DFT-r2SCAN predicts that orthorhombic V5Be2B4 (Immm) (non-spin-polarized) has a theoretical band gap of 0.00 eV.
DFT-PBE gives monoclinic V3ReOs2Be2 (C2) an E_form of -0.27 eV atom⁻¹.
r2SCAN+U+rVV10 gives rhombohedral KCrO2 (R-3m) an E_form of -2.16 eV atom⁻¹.
r2SCAN+U predicts that Sr10Mn7Re8O44 (P-3) has an E_form of -2.41 eV atom⁻¹.
r2SCAN+rVV10 predicts that rhombohedral Rb2Sr(TeO3)2 (R-3m) has a volume per atom of 20.1 Å^3/atom.
PBEsol against the same mixture gives pyrophyllite dehydroxylate (Al2Si4O11) (compare: mixture) a PBEsol energy relative to the mixture of competing phases of 36 meV atom⁻¹.
DFT-HSE06 gives hexagonal SrIn2P2 (P63/mmc) a theoretical band gap of 1.02 eV.
DFT-HSE06 gives orthorhombic TiO(SO4) (Pnma) a theoretical band gap of 3.77 eV.
DFT-r2SCAN predicts that GdTh2B6C3 (P6/mmm) has a volume per atom of 12.0 Å^3/atom.
DFT-r2SCAN gives orthorhombic PtSn4 (Ccce) a bulk modulus B0 of 71 GPa.
r2SCAN with independent particles and HSE06's gap, at 589 nm predicts that cristobalite-type BPO4 (I-4) (gap: HSE06, wavelength: 589, thickness: 500) has a refractive index n at 589 nm (below the direct band gap) of 1.58 and a birefringence Δn at 589 nm for a photon energy below the direct gap of 0.013.
DFT-r2SCAN predicts that orthorhombic BaAu8As (Immm) has a density ρ of 13.98 g/cc, a signed distance to the hull of all other phases (positive above) of 69 meV atom⁻¹, a cohesive energy of 3.49 eV atom⁻¹ and a DOS at EF of 0.15 per eV per atom.